Computed values

With DD-PBE0 on HSE06 geometries, we obtain for F on O's site next to Sr on La's site in hexagonal La2O3 in P-3m1 (charge +1, spin 1/2, on the O site with 6 La at a mean 2.73 Å, about C1 symmetry, nucleus: La with 7 O at 2.31 to 2.83 Å, 2.83 Å from the atom with the most spin) (remark: a lower, rearranged state exists; the isotropic part lacks core polarization) a ¹³⁹La Fermi contact hyperfine coupling of -21.3 MHz and a ¹³⁹La dipolar hyperfine term A_dip (A∥ = A_iso + 2A_dip) of 4.19 MHz.